MoO2Br2* → MoO2Br* + Br* on Mo(321) with 6.3 × 10¹⁴ Br atoms/cm² present beforehand, slab area 1.11 × 10⁻¹⁴ cm² per cell by harmonic transition-state theory on rev-vdW-DF2 (remark: this method missed its lab check on clean surfaces' barriers; the layer rearranges into a higher form than its reference, and a lower one may exist; the saddle has no imaginary mode on a rigid slab; may be too fast, as any rise to the separated fragments isn't counted) → log10 of the rate constant of the forward reaction in s⁻¹ at 200 °C 8.3, log10 of the rate constant of the forward reaction in s⁻¹ at 300 °C 9.1, log10 of the rate constant of the forward reaction in s⁻¹ at 400 °C 9.6
Ru(OH)2F3 + H2O → Ru(OH)3F2 + HF (gas-phase protonolysis) by PW6B95-D3(BJ)//ωB97X-D3(BJ) (remark: the same calculation in ωB97M-V missed its lab check on activation energies) → enthalpy barrier at 298 K with respect to the free reactants on the doublet potential energy surface 5.3 kJ/mol
Ti(CH3)Cl3 + SiH2I2 → TiCl3I + SiH2ICH3 (gas-phase ligand exchange) by ωB97X-D3(BJ) → r(Ti–I) for the bond formed in the first product 2.50 Å, Mayer bond order of the new Ti-I bond in the first product 1.30, Hirshfeld stockholder charge on the first product's titanium atom 0.36 e
Ca/Hf co-substituted GaN in the layered hexagonal phase, kept flat, with cation-site fractions of 8.33% and 8.33%, respectively, in-plane lattice fixed to that of wurtzite (0001) at 0% biaxial strain, one Ga40Ca4Hf4N48 special quasirandom structure by r²SCAN+rVV10 → ECN of Ga 3.1, average first-shell bond length of Ga 1.865 Å, ECN of Ca 4.1, average first-shell bond length of Ca 2.194 Å, ECN of Hf 4.2, average first-shell bond length of Hf 2.043 Å
zircon-type ZrSiO4, Au at the Zr position by G0W0 from r²SCAN + r²SCAN relaxation energies (remark: spin-orbit coupling matters here, and is left out; less sure for a partly filled d or f shell; the host's gap may be too narrow; a doubtful quasiparticle; not converged with the cell's size; not checked against measurements) → charge-state transition level (1-/0) referenced to the VBM 1.79 eV
hydroxylated (001) face of monoclinic-phase HfO2 with bridge-bonded OH at an areal density of 7.6 nm⁻², band of the rock of CH3 bonded to Si (the 3rd highest in wavenumber of 3 such; one mode per cell) at the reacting site after the step O-H* + SiMe3(NMe2) → O-SiMe3* + HNMe2, computational cell 1.1 nm² in area by r²SCAN+rVV10 (remark: not checked against measurements; the product may have lower forms) → absolute IR intensity A per cell (E-field perpendicular to the surface) 0.2 km/mol
SiBr2I2* → SiBrI2* + Br* on Si-terminated HfSi(210) (b < c < a) by rev-vdW-DF2 (remark: not checked against measurements; an adsorbate has partly split) → reaction energy for separately adsorbed reactants and products -0.45 eV
CH3CH2I* dissociation to C2H5* and I* on the Rh(111) surface with 1.9 preadsorbed EtCp ligands per nm², slab area 1.57 × 10⁻¹⁴ cm² per cell by r²SCAN+rVV10//rev-vdW-DF2 (remark: not checked against measurements; the slab's lower magnetic state isn't used) → reaction energy for separately adsorbed reactants and products -1.38 eV